Compound & Space group & System & Functional & Remark & Surface energy [J/m2] \\
\hline
ZrSb2(111) surface & P4/nmm & - & DFT-r2SCAN & - & 0.61 \\
La2RuN3(101) surface & Immm & - & DFT-r2SCAN & - & 1.32 \\
Nd2Mn2O7(110) surface & Fd-3m & - & DFT-r2SCAN & may be polar & 1.19 \\
Ca4IrGa12(111) surface & Im-3m & - & DFT-r2SCAN & - & 0.89 \\
LiAgCdAl2S5 & C222 & (061) surface & r²SCAN+rVV10 & - & 0.69 \\
V3Mo2Re4N8(011) surface & Pmn21 & - & DFT-r2SCAN & - & 2.76 \\
MgRhGa2 & Cmcm & (010) surface & DFT-r2SCAN & - & 1.13 \\
LiCu2AsS4(213) surface & I-4 & - & DFT-r2SCAN & may be polar & 0.45 \\
TlIn18Sb5S36(011) surface & Pm & - & DFT-r2SCAN & perhaps lowered by a distortion & 0.26 \\
RbSrCaNF2 & P3m1 & (01-11) surface & DFT-r2SCAN & - & 0.48 \\
GaAlSb2 & I-42d & (102) surface & r²SCAN+rVV10 & - & 0.73 \\
Ba2RhH6(211) surface & I4/mmm & - & DFT-r2SCAN & perhaps lowered by a distortion & 0.52 \\
CuTcO4 & P3121 & (10-11) surface & r²SCAN+U+rVV10 & - & 0.36 \\
MoIr5Pt2(0001) surface & R-3m & - & DFT-r2SCAN & - & 1.51 \\
Cd3Sb2O6(110) surface & Pbam & - & DFT-r2SCAN & - & 0.42 \\
Na12Nb4O15(O2) & Cm & (130)-oriented surface & DFT-r2SCAN & - & 0.75 \\
YBi2Cu3O3Se3(201) surface & Pmmn & - & DFT-r2SCAN & - & 0.56 \\
Zn4PSeSBr(101) surface & I-4 & - & DFT-r2SCAN & - & 0.55 \\
Bi3GaTa11NbO36 & P1 & (010) surface & DFT-r2SCAN & - & 0.88 \\
Ru2ZnSn(10-11) surface & P63/mmc & - & r²SCAN+rVV10 & - & 1.75 \\
Mg22SnTe24(100) surface & Pmm2 & - & DFT-r2SCAN & may be polar & 0.43 \\
MoFeGe(100) surface & F-43m & NM calculation & DFT-r2SCAN & - & 3.05 \\
Y11AgNb3ReO28(001) surface & P1 & - & DFT-r2SCAN & may be polar & 0.98 \\
Fe3CoCu2(001) surface & Pmma & - & DFT-r2SCAN & - & 1.78 \\
Rb2Zn2BeSe4 & Ibam & (123) surface & DFT-r2SCAN & - & 0.29 \\
ZrTiCo4 & F-43m & (331) surface & DFT-r2SCAN & - & 2.47 \\
Ta2BC & Cmcm & (101) surface & DFT-PBEsol & - & 2.57 \\
Nb3MoBS4(310) surface & I4/mcm & - & DFT-r2SCAN & - & 0.01 \\
InTaS2(0001) surface & P-6m2 & - & r²SCAN+rVV10 & - & 0.34 \\
SmFe2Si2(105) surface & I4/mmm & NM calculation & DFT-PBEsol & - & 2.08 \\
Sr4AcAsSe4 & P4/nmm & (111) surface & r²SCAN+rVV10 & - & 0.61 \\
LiCu2SbS4(111) surface & I-42m & - & r²SCAN+rVV10 & may be polar & 0.57 \\